{"formula": "gaseous SnMe3I", "case": "name: iodotrimethyltin", "xc": "G0W0@ωB97X-D3(BJ)//ωB97X-D3(BJ)", "remark": "not checked against measurements", "IE of occupied level 8, numbered from the top with degenerate levels merged [eV]": 22.2, "IE of occupied level 9, numbered from the top with degenerate levels merged [eV]": 22.7}
{"formula": "gaseous InFBr2", "case": "name: dibromofluoroindium", "xc": "G0W0@ωB97X-D3(BJ)//ωB97X-D3(BJ)", "remark": "not checked against measurements", "IE of occupied level 8, numbered from the top with degenerate levels merged [eV]": 15.7, "IE of occupied level 9, numbered from the top with degenerate levels merged [eV]": 24.3, "IE of occupied level 10, numbered from the top with degenerate levels merged [eV]": 26.5, "IE of occupied level 11, numbered from the top with degenerate levels merged [eV]": 26.5, "IE of occupied level 12, numbered from the top with degenerate levels merged [eV]": 35.1}
{"formula": "gaseous InCl3(thf)", "case": "name: trichloro(tetrahydrofuran)indium", "xc": "G0W0@ωB97X-D3(BJ)//ωB97X-D3(BJ)", "remark": "not checked against measurements", "IE of occupied level 8, numbered from the top with degenerate levels merged [eV]": 14.8, "IE of occupied level 9, numbered from the top with degenerate levels merged [eV]": 15.5, "IE of occupied level 10, numbered from the top with degenerate levels merged [eV]": 16.2, "IE of occupied level 11, numbered from the top with degenerate levels merged [eV]": 16.3, "IE of occupied level 12, numbered from the top with degenerate levels merged [eV]": 18.3, "IE of occupied level 13, numbered from the top with degenerate levels merged [eV]": 20.9}
{"formula": "gaseous GaMe2(iBu)", "case": "name: isobutyldimethylgallium", "xc": "G0W0@ωB97X-D3(BJ)//ωB97X-D3(BJ)", "remark": "not checked against measurements", "IE of occupied level 8, numbered from the top with degenerate levels merged [eV]": 13.8, "IE of occupied level 9, numbered from the top with degenerate levels merged [eV]": 14.6, "IE of occupied level 10, numbered from the top with degenerate levels merged [eV]": 15.0, "IE of occupied level 11, numbered from the top with degenerate levels merged [eV]": 15.7, "IE of occupied level 12, numbered from the top with degenerate levels merged [eV]": 18.6, "IE of occupied level 13, numbered from the top with degenerate levels merged [eV]": 21.5}
{"formula": "gaseous PI3", "case": "name: phosphorus triiodide", "xc": "G0W0@ωB97X-D3(BJ)//ωB97X-D3(BJ)", "remark": "not checked against measurements", "IE of occupied level 8, numbered from the top with degenerate levels merged [eV]": 21.5, "IE of occupied level 9, numbered from the top with degenerate levels merged [eV]": 23.4}
{"formula": "gaseous ZnCpCl", "case": "name: chloro(cyclopentadienyl)zinc", "xc": "G0W0@ωB97X-D3(BJ)//ωB97X-D3(BJ)", "remark": "not checked against measurements", "IE of occupied level 8, numbered from the top with degenerate levels merged [eV]": 17.5, "IE of occupied level 9, numbered from the top with degenerate levels merged [eV]": 18.4, "IE of occupied level 10, numbered from the top with degenerate levels merged [eV]": 18.6, "IE of occupied level 11, numbered from the top with degenerate levels merged [eV]": 23.1, "IE of occupied level 12, numbered from the top with degenerate levels merged [eV]": 24.0, "IE of occupied level 13, numbered from the top with degenerate levels merged [eV]": 27.7}
{"formula": "gaseous SnMe2Cl2", "case": "name: dichlorodimethyltin", "xc": "G0W0@ωB97X-D3(BJ)//ωB97X-D3(BJ)", "remark": "not checked against measurements", "IE of occupied level 8, numbered from the top with degenerate levels merged [eV]": 23.0, "IE of occupied level 9, numbered from the top with degenerate levels merged [eV]": 24.2, "IE of occupied level 10, numbered from the top with degenerate levels merged [eV]": 24.7}
{"formula": "gaseous InMe3(PH3)", "case": "name: trimethyl(phosphine)indium", "xc": "G0W0@ωB97X-D3(BJ)//ωB97X-D3(BJ)", "remark": "not checked against measurements", "IE of occupied level 8, numbered from the top with degenerate levels merged [eV]": 21.9, "IE of occupied level 9, numbered from the top with degenerate levels merged [eV]": 22.9, "IE of occupied level 10, numbered from the top with degenerate levels merged [eV]": 23.1}
{"formula": "gaseous Te(NMe2)2", "case": "name: bis(dimethylamido)tellurium", "xc": "G0W0@ωB97X-D3(BJ)//ωB97X-D3(BJ)", "remark": "not checked against measurements", "IE of occupied level 8, numbered from the top with degenerate levels merged [eV]": 14.1, "IE of occupied level 9, numbered from the top with degenerate levels merged [eV]": 14.9, "IE of occupied level 10, numbered from the top with degenerate levels merged [eV]": 15.2, "IE of occupied level 11, numbered from the top with degenerate levels merged [eV]": 15.2, "IE of occupied level 12, numbered from the top with degenerate levels merged [eV]": 15.7, "IE of occupied level 13, numbered from the top with degenerate levels merged [eV]": 16.0}
{"formula": "gaseous InClBr2", "case": "name: dibromochloroindium", "xc": "G0W0@ωB97X-D3(BJ)//ωB97X-D3(BJ)", "remark": "not checked against measurements", "IE of occupied level 8, numbered from the top with degenerate levels merged [eV]": 24.0, "IE of occupied level 9, numbered from the top with degenerate levels merged [eV]": 24.2, "IE of occupied level 10, numbered from the top with degenerate levels merged [eV]": 24.7, "IE of occupied level 11, numbered from the top with degenerate levels merged [eV]": 26.5, "IE of occupied level 12, numbered from the top with degenerate levels merged [eV]": 26.5, "IE of occupied level 13, numbered from the top with degenerate levels merged [eV]": 26.7}
{"formula": "gaseous Mg(NHMe)2", "case": "name: bis(methylamido)magnesium", "xc": "G0W0@ωB97X-D3(BJ)//ωB97X-D3(BJ)", "remark": "not checked against measurements", "IE of occupied level 8, numbered from the top with degenerate levels merged [eV]": 15.4, "IE of occupied level 9, numbered from the top with degenerate levels merged [eV]": 20.8, "IE of occupied level 10, numbered from the top with degenerate levels merged [eV]": 25.9}
{"formula": "gaseous InH2(NMe2)", "case": "name: (dimethylamido)dihydridoindium", "xc": "G0W0@ωB97X-D3(BJ)//ωB97X-D3(BJ)", "remark": "not checked against measurements", "IE of occupied level 8, numbered from the top with degenerate levels merged [eV]": 15.2, "IE of occupied level 9, numbered from the top with degenerate levels merged [eV]": 16.0, "IE of occupied level 10, numbered from the top with degenerate levels merged [eV]": 19.7, "IE of occupied level 11, numbered from the top with degenerate levels merged [eV]": 22.7, "IE of occupied level 12, numbered from the top with degenerate levels merged [eV]": 24.3, "IE of occupied level 13, numbered from the top with degenerate levels merged [eV]": 27.2}
{"formula": "gaseous InMe(AsH3)", "case": "name: (arsine)(methyl)indium", "xc": "G0W0@ωB97X-D3(BJ)//ωB97X-D3(BJ)", "remark": "not checked against measurements", "IE of occupied level 8, numbered from the top with degenerate levels merged [eV]": 21.1, "IE of occupied level 9, numbered from the top with degenerate levels merged [eV]": 23.6}